Simulation summary

Fe2NiSi (space group Imm2) | vdW-DF2 | electronic DOS in a window of about ±0.4 eV centered on the Fermi energy 0.755 states/eV per atom | electron spin polarization in an energy window around EF -42.22 % | highest spin magnetic moment among all atomic sites 2.651 μB
Sn4SSe2Te (space group Cmmm) | DFT-LDA | formation enthalpy -0.4 eV per atom